First-principles data

crystal	space group	case	method	remark	result
GaN	-	Fe_Ga–P_N, charge -1, spin 2, about Cs symmetry, nucleus: Ga with 4 N at 1.95 Å, 4.74 Å from the atom with the most spin	DD-PBE0 on HSE06 geometries	-	quadrupole coupling eQVzz/h of ⁶⁹Ga 1.05 MHz; net spin on the atom (in its Voronoi cell) 0.007 electrons
oxygen vacancy with Cl added, close to the interface between Al2O3 and As-terminated In0.5Ga0.5As(001)	-	depth 1.0 Å into a-Al2O3 above interface 1, the upper In0.5Ga0.5As(001) face with As termination	HSE06	one site in one model; this method missed its lab check	isotropic Al-27 hyperfine coupling of the atom with the most spin (charge state 0) 516.1 MHz
amorphous Ga-Zn mixed oxide with a molar Ga-to-Zn ratio of 5:1	-	O atom (bonded to 3 Ga; 2.43 Å from the defect) at interstitial H (charge -1; as H on metal; nearest metals Ga at 1.6 Å, Ga at 2.3 Å, Ga at 2.8 Å, Ga at 2.9 Å and Zn at 3.0 Å)	LAK on r2SCAN geometries	such values missed their lab check; a learned potential made the glass; usually not the lowest form at this charge	quadrupole coupling C_Q of ¹⁷O 5.11 MHz
OH-terminated monoclinic HfO2(001) (7.6 bridging OH nm⁻²)	-	band of the antisymmetric Hf-O stretch of OH bonded to two Hf (mixed with the bend of OH bonded to two Hf; symmetric Hf-O stretch of OH bonded to two Hf; 3 modes per cell) at the reacting site before the step O-H* + MoO2Cl2 → O-MoO2Cl* + HCl, 1.1 nm² per periodic cell	r2SCAN+rVV10	not checked against measurements; less sure, as it couples to atoms that were held	infrared intensity (per cell, field normal to the surface) 9.2 km/mol
β-Ga2O3	C2/m	C on O's site next to S on O's site, charge +1, spin 1/2, on the O site with 3 Ga at a mean 1.91 Å and the O site with 3 Ga at a mean 1.91 Å, about C1 symmetry, nucleus: S with 1 C at 1.75 Å and 2 Ga at 2.23 to 2.35 Å, part of the defect, 1.75 Å from the atom with the most spin	PBEsol on HSE06 geometries	this charge is never the stable one	quadrupole coupling eQVzz/h of ³³S -20.3 MHz; net spin on the atom (in its Voronoi cell) 0.138 electrons
wurtzite AlN	P63mc	Os on Al's site, charge -1, spin 1, about C3v symmetry, nucleus: N with 3 Al at 1.82 to 1.85 Å and 1 Os at 2.12 Å, 2.12 Å from the atom with the most spin, mean of 3 alike	HSE06	-	net p spin on the atom (in its PAW sphere) 0.048 electrons
intermediate in aqueous Cl2 oxidation of the Ga-P bond in the Ga(OH)2(H2O)-PH2 GaP cluster model	-	3 further explicit waters, etchant at 1 mol/L, multistep oxidation; at this point: with the bond whole and no new group other than water on the metal after the oxidant has split	B3LYP-D4/C-PCM	-	Ga-P distance (bond to the leaving group) 2.735 Å
protonolysis reaction MoCl2F4(g) + HCl(g) → MoCl3F3(g) + HF(g)	-	-	ωB97X-D3(BJ)	-	Mo-F distance (reacting bond in the first reactant) 1.83 Å; Mo-F Mayer bond order (reacting bond in the first reactant) 0.94; Hirshfeld charge on the Mo in the first reactant 0.99 e; H-Cl distance (reacting bond in the second reactant) 1.28 Å; H-Cl Mayer bond order (reacting bond in the second reactant) 0.99